Compound & Symmetry & System & Theory & Remark & Result \\
\hline
amorphous In-Ga-Zn oxide (In:Ga:Zn = 3:1:1) & - & nearest metal to an H on metal at an O vacancy holding one H (charge -1; with two electrons trapped on metals) & LAK on r2SCAN geometries & such values missed their lab check; a learned potential made the glass; most sites may ionize in a larger cell; some sites include a lasting rearrangement of the glass; most sites are probably less stable than at charge +1 & arithmetic mean of the unsigned ⁷¹Ga quadrupole couplings C_Q (eQV_zz/h) at 5 such gallium sites 17.6 MHz; absolute ⁷¹Ga C_Q (lowest of 5 sites where that metal is Ga) 12.9 MHz; largest magnitude of the ⁷¹Ga quadrupole coupling constant C_Q over 5 sites where the metal is Ga 25.4 MHz; 1σ site-to-site scatter of the unsigned ⁷¹Ga quadrupole coupling C_Q (e²qQ/h) for 5 sites where the atom in question is Ga 4.9 MHz \\
intermetallic CoAl & Pm-3m & freestanding [110]-oriented nanowire, 1.91 nm in diameter,, 102 atoms per unit cell, composition Al51Co51 & r2SCAN on rescaled PBEsol geometries & - & N(E_F) 0.278 states/(eV atom) \\
SiI4/HfSi(210) (Si termination, lattice parameters b < c < a) & - & - & rev-vdW-DF2 & this method missed its lab check; an adsorbate has partly split; a pose with a barely broken bond is lower; some starts fell apart, so it may be short-lived & adsorption energy E_ads (negative = bound) -3.47 eV; formation energy (gas-phase references: HI, SiH4, H2) -6.14 eV \\
SiH3(NMe2) adsorbed on fluorinated bixbyite Y2O3(111), with 9.3 F per nm² & - & 0.52 intact molecules per nm² & rev-vdW-DF2//r2SCAN+rVV10 & not checked against measurements; one of several forms of this termination & adsorption energy (negative if bound) -0.81 eV \\
clean monoclinic ZrO2(001) surface & - & C atom (in C3H9Si; bonded to 3 H and Si; one of 3 alike) of reacted SiMe3Cl (split into C3H9Si (on O) and Cl (on Zr)), adsorbate coverage of 0.93 per nm² & r2SCAN+rVV10 & the surface is metastable, as it has a lower form; other products may be lower & shortest C-H bond distance 1.09 Å; maximum C–H bond length 1.10 Å; bond length d(C-Si) 1.87 Å; Δz above the uppermost heavy atom of the adsorbate-free surface 2.5 Å \\
added argon atom in amorphous Ta36Si14N50 & - & results from individual cells averaged & DFT (r2SCAN) & not checked against measurements; one hop may have a higher saddle; the chain of hops may not join up in DFT; leaves out a cell with no converged saddle; a learned potential made the glass & zero-point correction to the activation energy of permeation (from Ar gas) 0.04 eV \\
gas-phase ion-pair formation e⁻ + Mo(CO)(PMe3) → Mo(PMe3)⁻ (as loosely held pieces) + CO⁺ + e⁻ & - & - & r2SCAN-D4//ωB97X-D3(BJ) & not checked against measurements & E_th (thermochemical, 0 K) 15.62 eV \\
hafnium oxide HfO2 & Pca21 & Si-Si pair (Si(Hf)–Si(Hf)), charge +1, spin 1/2, about C1 symmetry, nucleus: Hf with 7 O at 2.04 to 2.32 Å, 2.32 Å from the atom with the most spin & hybrid DFT (HSE06) & a lower, rearranged state exists; the electron may be partly the host's own; the isotropic part lacks core polarization & ¹⁷⁷Hf A-tensor eigenvalue of smallest magnitude -9.87 MHz; ¹⁷⁷Hf HFC principal value A_ii (second largest in magnitude) -10.3 MHz; ¹⁷⁷Hf HFC principal value A_ii (greatest in magnitude) -11.6 MHz \\
2H-MoS2 & P63/mmc & W on Mo's site next to a vacancy of S, 2H polytype, at the measured lattice, charge 0, atom: S with 1 W at 2.38 Å and 2 Mo at 2.41 to 2.42 Å, 2.4 Å from the defect & PBEsol ΔSCF on r2SCAN geometries & such values missed their lab check, which had only other elements & S 2p core-level shift relative to the perfect crystal 0.10 eV \\
amorphous In-Zn oxide (In:Zn = 1:2) & - & Zn atom (with a share of the trapped electrons; neighbours O at 1.98, 2.03 and 2.19 Å; nearest metal Zn at 2.60 Å; 1.46 Å from the defect) at an O vacancy with one H 2.9 Å away (charge -1; as H on metal; the missing O was bonded to 4 Zn; the metals nearest to the vacant site are Zn at 1.5 Å, Zn at 1.6 Å, Zn at 1.8 Å, Zn at 2.3 Å and Zn at 3.2 Å) & HSE06 on r2SCAN geometries & such values missed their lab check; a learned potential made the glass; it may ionize in a larger cell; metals trap two of the electrons, and in HSE06 such forms are almost never as stable as charge +1; the sign means little, as η is near 1 & ⁶⁷Zn quadrupole coupling C_Q (eQV_zz/h) -16.1 MHz; asymmetry η_Q of the quadrupole coupling tensor 0.98 \\
beryllium oxide BeO & P63mc & (0001) surface, wurtzite, 21.9 Å slab, stepped cut, 5.39 × 5.39 Å surface cell at 60°, one of the two faces, outermost Be atom & DFT (r2SCAN) & may depend on the slab's thickness & QTAIM atomic charge 1.72 e; d_min(Be-O) 1.561 Å \\
4H-SiC & P63mc & C-C pair (C(Si)–C(Si)), 4H polytype, charge +1, C1 symmetry, local vibrational mode: the 2nd highest of 5 & HSE06 at r2SCAN's lattice & may lie within the host's longitudinal optical band & harmonic wavenumber 1024 cm-1 \\
SiO2 on GaN(1-100) & - & Ga atom (bonded to 3 N at 1.87 to 1.89 Å; 0.0 Å from the defect's centre; 1.0 Å into the GaN from the interface) at a Ga dangling bond (backed by three N) (charge +1; 1.0 Å into the GaN from the interface) in a stack & HSE06 ΔSCF & atoms' shifts narrowly missed their lab check; one small model of the interface & Ga 2p CLS vs. the same atom with the defect absent 2.09 eV \\
VN(100), starting from the clean surface, with 6.0 N per nm² each exchanged for 3 Cl & - & 0.67 nm^2 surface supercell & RPBE//r2SCAN+rVV10 & a rebuilt layer, which a real surface needn't reach; its electronic state is in doubt & work function (WF) 5.43 eV; ΔΦ relative to the unmodified surface 1.93 eV \\
polar orthorhombic (Pca21) Hf0.5Zr0.5O2 with N on 3.12% of the anion sites and compensating vacancies on 1.56% of the O sites & - & (001) film at -2% biaxial strain, one quasi-random Hf16Zr16O61N2 cell & r2SCAN+rVV10 & not checked against measurements & mean static relative permittivity at constant strain 21.3; clamped out-of-plane dielectric constant of the film (static) 23.4; one third of the trace of the optical dielectric tensor 4.99; ε_aa(0) at fixed strain, a being the long axis 18.8; constant-strain static dielectric constant, b-axis component 21.7; ε_cc(0) at fixed strain, c being the polar axis 23.4 \\
(OH + H)/Si(100)-(2×1) (one pair per dimer, all OH on one side of the row) & - & O atom (in a molecule with no bond to the surface; bonded to C; accepting an H bond from O) of intact adsorbed EtCOOH, adsorbate coverage of 0.85 per nm² & r2SCAN ΔSCF on r2SCAN+rVV10 geometries & the surface is metastable, as it has a lower form; at best metastable, as a reacted form is lower & O 1s binding energy (referenced to the vacuum level of the adsorbate-free surface, calibrated to one measured line) 536.59 eV \\